| crystal | symmetry | theory | strongest infrared line [cm-1] | strongest infrared line's intensity [km/mol] | total infrared intensity [km/mol] | highest polar longitudinal frequency [cm-1] |
|---|---|---|---|---|---|---|
| Cs3(B12H12)Br | R-3m | DFT (r2SCAN) | 2539 | 2079 | 5163 | 2588 |